First-principles data

Task: estimate the MACE-MPA-0 (machine-learned potential) result for MgZnSnO4 (space group #74).
Answer: ΔHf -1.98 eV per atom

Task: estimate the PBEsol result for Ti2SiGe (space group P-6m2).
Answer: ΔHf -0.44 eV per atom

Task: estimate the PBEsol result for Na2SrGeS4 (space group #121).
Answer: ΔHf -1.16 eV per atom

Task: estimate the SevenNet-l3i5 (machine-learned potential) result for Ba2LaNbO6 (space group #12).
Answer: ΔHf -2.98 eV per atom

Q: What does r2SCAN+D3(BJ) give for Au4BrCl3 (space group Imm2) (remark: doubtful: it includes the strain energy of another functional's geometry)?
A: The ΔHf is -0.27 eV per atom.

Task: estimate the MACE-MPA-0 (machine-learned potential) result for SrCaCu3O5 (space group #44).
Answer: ΔHf -1.59 eV per atom

Q: What does SCAN give for MgHfTiO5 (space group #38) (remark: doubtful: it includes the strain energy of another functional's geometry)?
A: The ΔHf is -3.50 eV per atom.

Task: estimate the PBEsol result for ordered Zr0.5Ti0.5Si2 (space group #38).
Answer: ΔHf -0.70 eV per atom

Q: What does PBE+D3 give for PbSb2O6-type CaSb2O6 (space group P-31m)?
A: The ΔHf is -1.78 eV per atom.

Q: What does r2SCAN give for AlIn3As4 (space group P-43m) (remark: doubtful: it includes the strain energy of another functional's geometry)?
A: The ΔHf is -0.45 eV per atom.

Q: What does LDA give for VSnS4 (space group #12) (remark: doubtful: it includes the strain energy of another functional's geometry)?
A: The ΔHf is -0.67 eV per atom.

Q: What does PBE give for ordered Hf0.5Zr0.5H2 (space group #12)?
A: The ΔHf is -0.53 eV per atom.

Task: estimate the PBE+D3 result for MgHg4S5 (space group I-4m2) (remark: doubtful: it includes the strain energy of another functional's geometry).
Answer: ΔHf -0.60 eV per atom

Q: What does r2SCAN give for ordered In0.5Al0.5As (space group #156)?
A: The ΔHf is -0.48 eV per atom.

Task: estimate the SevenNet-0 (machine-learned potential) result for CdAl4 (space group #166).
Answer: ΔHf 0.05 eV per atom

Q: What does LDA give for Sn2GeSe6 (space group #148) (remark: doubtful: it includes the strain energy of another functional's geometry)?
A: The ΔHf is -0.27 eV per atom.

Task: estimate the r2SCAN result for ordered Sn0.5Si0.5O2 (space group #7).
Answer: ΔHf -2.21 eV per atom

Q: What does PW91 give for alpha-Bi2Pd (space group C2/m) (remark: doubtful: it includes the strain energy of another functional's geometry)?
A: The ΔHf is -0.20 eV per atom.

Q: What does MS2 give for TaNb7C2N2 (space group #6) (remark: doubtful: it includes the strain energy of another functional's geometry)?
A: The ΔHf is -0.71 eV per atom.

Task: estimate the r2SCAN result for Na2CuAgCo4O8 (space group #2).
Answer: ΔHf -1.23 eV per atom

Task: estimate the vdW-DF2 result for LaNiBN (space group #129) (remark: doubtful: it includes the strain energy of another functional's geometry).
Answer: ΔHf -0.99 eV per atom

Q: What does SevenNet-l3i5+D3(BJ) (machine-learned potential) give for ordered Bi2Se2.5S0.5 (space group #6)?
A: The ΔHf is -0.41 eV per atom.

Q: What does r2SCAN+D3(BJ)-ATM give for Na4SeSO8 (space group #22) (remark: doubtful: it includes the strain energy of another functional's geometry)?
A: The ΔHf is -1.76 eV per atom.

Q: What does PET-OMat-S (machine-learned potential) give for ordered Zr0.5Ti0.5Si (space group #26)?
A: The ΔHf is -0.83 eV per atom.

Q: What does PBEsol give for TaWS2Se2 (space group #6) (remark: doubtful: it includes the strain energy of another functional's geometry)?
A: The ΔHf is -0.87 eV per atom.

Q: What does r2SCAN+SOC give for gamma-copper(I) iodide (remark: doubtful: it includes the strain energy of another functional's geometry)?
A: The ΔHf is -0.30 eV per atom.
Measurements on it find a formation enthalpy of -67.78 kJ/mol, or -0.3512 eV/atom (298 K).

Task: estimate the rev-vdW-DF2 result for ordered GeS0.5Se0.5 (space group #26).
Answer: ΔHf -0.32 eV per atom

Q: What does PBEsol give for Ta2O5 (space group Cmmm) (remark: doubtful: it includes the strain energy of another functional's geometry)?
A: The ΔHf is -2.84 eV per atom.
In experiments on Ta2O5 (phase not stated), the formation enthalpy is -2090 kJ/mol (298 K).

Task: estimate the PBE result for β-tin nitride (space group #176).
Answer: ΔHf 0.30 eV per atom

Task: estimate the LDA result for ScAl5In2N8 (space group #10) (remark: doubtful: it includes the strain energy of another functional's geometry).
Answer: ΔHf -1.39 eV per atom

Q: What does r2SCAN+D3(BJ) give for a free-standing 2D crystal of BiSbTe3 (space group #12) (layer count 1)?
A: The ΔHf is -0.13 eV per atom.

Task: estimate the PBEsol result for Mg2Hg2SeTe3 (space group Pm).
Answer: ΔHf -0.50 eV per atom